DFT results

With HSE, we obtain for tetragonal strontium orthostannate in P4₂/ncm (uniaxial strain ε = +1% along [001]) a mean atomic volume of 14.9 Å3/atom.
Calculations on tetragonal CrCu₅ in P4/mmm with r²SCAN (remark: not the ground state; doubtful) yield a mean atomic volume of 11.4 Å3/atom.
With PET-OMAD-S (machine-learned potential), we obtain for monoclinic Ag₅Au₂ in C2/m (biaxial ε_∥ = +1%, (100) plane) a mean atomic volume of 16.8 Å3/atom.
Calculations on SrCaPtCuAl4 in P1 with PET-OMAD-S (machine-learned potential) yield a mean atomic volume of 20.3 Å3/atom.
Calculations on monoclinic CN₄OZr₆ in C2 with HSE yield a mean atomic volume of 12.1 Å3/atom.
With PET-OMat-S (machine-learned potential), we obtain for KLaAs in Imm2 a mean atomic volume of 32.0 Å3/atom.
With GGA-PBEsol, we obtain for monoclinic Pb₂Te₅ in C2/m a mean atomic volume of 34.0 Å3/atom.
Calculations on HfSnS3Se in Cm with r2SCAN+D3(BJ) yield a mean atomic volume of 23.7 Å3/atom.
Calculations on Ni2Al3 in P63/mmc (at 6 GPa) with GGA-PBEsol yield a mean atomic volume of 13.9 Å3/atom.
Calculations on tetragonal Co₅CuMoTa in P4/mmm with r2SCAN+rVV10 yield a mean atomic volume of 11.6 Å3/atom.
Calculations on tetragonal Ag₅Li₃ in P4/mmm (under 12 GPa) with r²SCAN yield a mean atomic volume of 14.5 Å3/atom.
With PET-OMat-S (machine-learned potential), we obtain for trigonal NiPdSiSr in P-3m1 a mean atomic volume of 20.0 Å3/atom.
Calculations on orthorhombic CrTa₁₁ in Cmmm with N12 yield a mean atomic volume of 17.2 Å3/atom.
With r2SCAN+D3(BJ), we obtain for triclinic C₂H₆N₁₀S₂ in P-1 (under 1.5 GPa) a mean atomic volume of 9.8 Å3/atom.
With HSE, we obtain for monoclinic C₃NSi₂Ti₈ in Cm a mean atomic volume of 12.3 Å3/atom.
With r²SCAN, we obtain for La2Zn3Hg5 in C2 a mean atomic volume of 23.4 Å3/atom.